Computed values

crystal; system; functional; remark; result
a-InGaZnO₄ (cooling rate 3 K/ps); "O atom (bonded to 2 In, 1 Ga and 1 Zn; to 1 In, 1 Ga and 1 Zn without the defect; 3.04 Å from the defect) at an O vacancy holding one H (charge -1; as H on metal; the missing O was bonded to 2 In and 1 Zn; nearest metals Zn at 1.4 Å, Ga at 1.5 Å, In at 2.4 Å, Zn at 2.9 Å and Zn at 3.5 Å)"; HSE06 on r2SCAN geometries; "such values missed their lab check; a learned potential made the glass; metals trap two of the electrons, and in HSE06 such forms are almost never as stable as charge +1; the sign means little, as η is near 1"; C_Q (e²qQ/h) of ¹⁷O -3.49 MHz
non-crystalline Ga-Zn oxide of metal composition Ga:Zn = 1:5; "O atom (bonded to 4 Zn; 3.98 Å from the defect) at interstitial H (charge +1; as a hydroxyl; nearest metals Zn at 2.6 Å, Zn at 2.7 Å, Zn at 2.8 Å, Zn at 3.0 Å and Zn at 3.0 Å)"; HSE06 on r2SCAN geometries; "such values missed their lab check; a learned potential made the glass; includes a lasting rearrangement of the glass"; C_Q (e²qQ/h) of ¹⁷O 1.92 MHz
amorphous 3:1:1 indium-gallium-zinc oxide; "O atom (bonded to 4 In; 2.91 Å from the defect) at an O vacancy holding one H (charge +1; as H on metal; the missing O was bonded to 3 In; nearest metals In at 2.1 Å, In at 2.1 Å, In at 2.1 Å, Ga at 3.5 Å and In at 3.8 Å)"; r²SCAN; "such values missed their lab check; a learned potential made the glass"; "C_Q (e²qQ/h) of ¹⁷O -1.46 MHz; asymmetry parameter η of the electric field gradient tensor 0.57"
non-crystalline In-Ga oxide of metal composition In:Ga = 1:1; "O atom (bonded to 2 In and 1 Ga; 3.76 Å from the defect) at an O vacancy (charge +2; the missing O was bonded to 2 In and 1 Ga; nearest metals In at 2.2 Å, In at 2.4 Å, Ga at 2.8 Å, Ga at 3.1 Å and Ga at 3.4 Å)"; r²SCAN; "such values missed their lab check; a learned potential made the glass; includes a lasting rearrangement of the glass"; "C_Q (e²qQ/h) of ¹⁷O 5.68 MHz; asymmetry parameter η of the electric field gradient tensor 0.53"
amorphous In2O3; "O atom (bonded to 4 In; 3.35 Å from the defect) at an O vacancy (charge 0; the missing O was bonded to 3 In; nearest metals In at 1.7 Å, In at 2.0 Å, In at 2.6 Å, In at 3.8 Å and In at 3.8 Å)"; LAK on r2SCAN geometries; "such values missed their lab check; a learned potential made the glass; it may ionize in a larger cell; the sign means little, as η is near 1"; C_Q (e²qQ/h) of ¹⁷O -1.55 MHz
amorphous In-Ga-Zn oxide (In:Ga:Zn = 1:1:4); "O atom (neighbours Zn at 1.93 Å (which has 4 O), Zn at 1.95 Å (4 O), Zn at 1.99 Å (4 O), Zn at 2.03 Å (3 O); 2.96 Å from the defect) at an O vacancy (charge 0; the missing O was bonded to 1 In, 1 Ga and 1 Zn; nearest metals In at 1.1 Å, Zn at 1.8 Å, Ga at 2.9 Å, Zn at 3.1 Å and Zn at 3.3 Å)"; LAK on r2SCAN geometries; "such values missed their lab check; a learned potential made the glass"; "C_Q (e²qQ/h) of ¹⁷O 1.35 MHz; asymmetry parameter η of the electric field gradient tensor 0.25"
amorphous 2:1:3 indium-gallium-zinc oxide; "O atom (bonded to 2 In, 1 Ga and 1 Zn; to 1 In, 1 Ga and 1 Zn without the defect; 2.69 Å from the defect) at an O vacancy (charge +2; the missing O was bonded to 2 In, 1 Ga and 1 Zn; nearest metals In at 2.2 Å, Ga at 2.3 Å, In at 2.3 Å, Zn at 2.9 Å and Zn at 3.4 Å)"; HSE06 on r2SCAN geometries; "such values missed their lab check; a learned potential made the glass; includes a lasting rearrangement of the glass"; C_Q (e²qQ/h) of ¹⁷O 1.64 MHz
amorphous In-Ga-Zn oxide (In:Ga:Zn = 4:2:3); "O atom (bonded to 2 In, 1 Ga and 1 Zn; 3.04 Å from the defect) at an O vacancy holding one H (charge +1; as H on metal; the missing O was bonded to 3 In; nearest metals In at 2.0 Å, In at 2.5 Å, Zn at 2.8 Å, In at 2.9 Å and In at 3.3 Å)"; LAK on r2SCAN geometries; "such values missed their lab check; a learned potential made the glass"; C_Q (e²qQ/h) of ¹⁷O 2.67 MHz
amorphous In-Ga-Zn oxide (In:Ga:Zn = 3:1:2); "O atom (bonded to 2 In and 1 Ga; 3.74 Å from the defect) at interstitial H (charge -1; as H on metal; nearest metals Zn at 1.8 Å, In at 1.9 Å, In at 2.8 Å, Zn at 3.1 Å and Ga at 3.3 Å)"; LAK on r2SCAN geometries; "such values missed their lab check; a learned potential made the glass; usually not the lowest form at this charge"; C_Q (e²qQ/h) of ¹⁷O 4.68 MHz
non-crystalline In-Ga oxide of metal composition In:Ga = 3:1; "O atom (bonded to 2 In and 1 Ga; 3.12 Å from the defect) at interstitial H (charge +1; as a hydroxyl; nearest metals In at 2.8 Å, Ga at 2.9 Å, In at 2.9 Å, In at 3.1 Å and In at 3.1 Å)"; LAK on r2SCAN geometries; "such values missed their lab check; a learned potential made the glass; includes a lasting rearrangement of the glass; the sign means little, as η is near 1"; C_Q (e²qQ/h) of ¹⁷O 4.36 MHz
amorphous 1:1:2 indium-gallium-zinc oxide; "O atom (bonded to 1 In, 1 Ga and 1 Zn; to 1 In, 1 Ga and 2 Zn without the defect; 1.88 Å from the defect) at interstitial H (charge -1; as a hydroxyl; nearest metals In at 2.5 Å, In at 2.6 Å, In at 2.8 Å, Zn at 2.8 Å and Ga at 3.0 Å)"; r²SCAN; "such values missed their lab check; a learned potential made the glass; metals trap two of the electrons, and in HSE06 such forms are almost never as stable as charge +1; includes a lasting rearrangement of the glass"; "C_Q (e²qQ/h) of ¹⁷O 3.58 MHz; asymmetry parameter η of the electric field gradient tensor 0.25"
amorphous 4:1:1 indium-gallium-zinc oxide; O atom (bonded to 2 In, 1 Ga and 1 Zn at 1.93 to 2.26 Å), sample 3, generated by quenching, no defect introduced; LAK on r2SCAN geometries; "such values missed their lab check; a learned potential made the glass"; C_Q (e²qQ/h) of ¹⁷O 2.84 MHz
amorphous In-Ga-Zn oxide (In:Ga:Zn = 5:1:3); O atom (bonded to 2 In, 1 Ga and 1 Zn at 1.96 to 2.53 Å), defect-free, quenched sample 4; HSE06 on r2SCAN geometries; "such values missed their lab check; a learned potential made the glass; the sign means little, as η is near 1"; C_Q (e²qQ/h) of ¹⁷O -2.79 MHz
amorphous 3:2:1 indium-gallium-zinc oxide; O atom (bonded to 1 In and 2 Ga at 1.83 to 2.12 Å), sample 1, generated by quenching, no defect introduced; r2SCAN with semicore states; "such values missed their lab check; a learned potential made the glass"; C_Q (e²qQ/h) of ¹⁷O 3.40 MHz
non-crystalline In-Zn oxide of metal composition In:Zn = 1:1; O atom (bonded to 3 In and 1 Zn at 1.92 to 2.26 Å), sample 4, generated by quenching, no defect introduced; LAK on r2SCAN geometries; "such values missed their lab check; a learned potential made the glass; the sign means little, as η is near 1"; C_Q (e²qQ/h) of ¹⁷O -1.58 MHz
amorphous In-Ga-Zn oxide (In:Ga:Zn = 1:3:2); "O atom (bonded to 1 In and 2 Ga; 3.19 Å from the defect) at interstitial H (charge -1; as a hydroxyl; nearest metals Zn at 2.6 Å, In at 2.6 Å, In at 2.7 Å, Ga at 3.0 Å and Ga at 3.1 Å)"; r²SCAN; "such values missed their lab check; a learned potential made the glass; metals trap two of the electrons, and in HSE06 such forms are almost never as stable as charge +1; the sign means little, as η is near 1"; "C_Q (e²qQ/h) of ¹⁷O 2.80 MHz; asymmetry parameter η of the electric field gradient tensor 0.96"
amorphous 1:4:1 indium-gallium-zinc oxide; "O atom (bonded to 1 In and 2 Ga; 3.32 Å from the defect) at an O vacancy (charge +2; the missing O was bonded to 3 Ga; nearest metals Ga at 1.8 Å, Ga at 2.1 Å, Ga at 2.3 Å, In at 2.8 Å and Ga at 3.3 Å)"; HSE06 on r2SCAN geometries; "such values missed their lab check; a learned potential made the glass; includes a lasting rearrangement of the glass"; C_Q (e²qQ/h) of ¹⁷O 5.54 MHz
amorphous 2:1:2 indium-gallium-zinc oxide; "O atom (bonded to 2 In, 1 Ga and 1 Zn; 3.97 Å from the defect) at interstitial H (charge -1; as H on metal; nearest metals Ga at 1.7 Å, In at 1.9 Å, In at 3.0 Å, Ga at 3.0 Å and In at 3.2 Å)"; LAK on r2SCAN geometries; "such values missed their lab check; a learned potential made the glass; usually not the lowest form at this charge"; C_Q (e²qQ/h) of ¹⁷O 2.84 MHz
non-crystalline In-Zn oxide of metal composition In:Zn = 2:1; "O atom (bonded to 3 In and 1 Zn; 2.67 Å from the defect) at interstitial H (charge -1; as H on metal; nearest metals In at 1.8 Å, In at 2.1 Å, In at 2.7 Å, Zn at 3.1 Å and Zn at 3.4 Å)"; r²SCAN; "such values missed their lab check; a learned potential made the glass; usually not the lowest form at this charge"; "C_Q (e²qQ/h) of ¹⁷O 2.90 MHz; asymmetry parameter η of the electric field gradient tensor 0.88"
amorphous 1:3:6 indium-gallium-zinc oxide; "O atom (bonded to 1 In, 1 Ga and 1 Zn; 2.66 Å from the defect) at interstitial H (charge +1; as a hydroxyl; nearest metals Ga at 2.4 Å, In at 2.6 Å, In at 2.6 Å, Zn at 2.7 Å and Zn at 2.9 Å)"; HSE06 on r2SCAN geometries; "such values missed their lab check; a learned potential made the glass"; C_Q (e²qQ/h) of ¹⁷O 5.30 MHz
non-crystalline Ga-Zn oxide of metal composition Ga:Zn = 1:2; "O atom (bonded to 2 Ga and 1 Zn; 2.72 Å from the defect) at an O vacancy holding one H (charge +1; as H on metal; the missing O was bonded to 2 Ga and 2 Zn; nearest metals Ga at 1.7 Å, Zn at 2.5 Å, Zn at 2.7 Å, Zn at 3.4 Å and Ga at 3.6 Å)"; r²SCAN; "such values missed their lab check; a learned potential made the glass; includes a lasting rearrangement of the glass"; "C_Q (e²qQ/h) of ¹⁷O 5.21 MHz; asymmetry parameter η of the electric field gradient tensor 0.63"
non-crystalline In-Zn oxide of metal composition In:Zn = 1:3; "O atom (bonded to 4 Zn; 3.20 Å from the defect) at an O vacancy (charge 0; the missing O was bonded to 1 In and 3 Zn; nearest metals Zn at 1.6 Å, Zn at 1.8 Å, In at 1.9 Å, Zn at 3.1 Å and Zn at 3.2 Å)"; r²SCAN; "such values missed their lab check; a learned potential made the glass; it may ionize in a larger cell"; "C_Q (e²qQ/h) of ¹⁷O -4.12 MHz; asymmetry parameter η of the electric field gradient tensor 0.85"
amorphous In-Ga-Zn oxide (In:Ga:Zn = 5:1:6); "O atom (bonded to 2 In and 1 Zn; to 2 In and 2 Zn without the defect; 2.73 Å from the defect) at an O vacancy holding one H (charge -1; as H on metal; the missing O was bonded to 2 In and 2 Zn; nearest metals In at 1.6 Å, In at 1.9 Å, In at 2.5 Å, Zn at 2.5 Å and Zn at 2.8 Å)"; HSE06 on r2SCAN geometries; "such values missed their lab check; a learned potential made the glass; it may ionize in a larger cell; metals trap two of the electrons, and in HSE06 such forms are almost never as stable as charge +1; includes a lasting rearrangement of the glass"; C_Q (e²qQ/h) of ¹⁷O 2.70 MHz
non-crystalline In-Zn oxide of metal composition In:Zn = 1:5; "O atom (bonded to 1 In and 3 Zn; 2.01 Å from the defect) at an O vacancy holding two H (charge +2; as one H on metal and a hydroxyl; the missing O was bonded to 1 In and 3 Zn; nearest metals Zn at 1.9 Å, Zn at 2.2 Å, In at 2.3 Å, Zn at 2.8 Å and Zn at 3.1 Å)"; r²SCAN; "such values missed their lab check; a learned potential made the glass"; "C_Q (e²qQ/h) of ¹⁷O -2.43 MHz; asymmetry parameter η of the electric field gradient tensor 0.40"